DFT results

With HSE06 on r²SCAN geometries, we obtain for a Ga atom (bonded to 4 O at 1.84 to 1.88 Å) in amorphous InGaZnO4 generated with a cooling rate of 270 K/ps (defect-free, melt-quenched sample 1) (remark: such values missed their lab check; a learned potential made the glass) a quadrupole coupling C_Q of ⁷¹Ga of 23.3 MHz.